Simulation summary

TPSS gives B19 TiAu a calculated band gap of 0.0 eV.

HSE06 gives Ga1 Nb1 O4 in I-4, #82 (+2% uniaxial strain along [110], other dimensions held) a calculated band gap of 6.5 eV.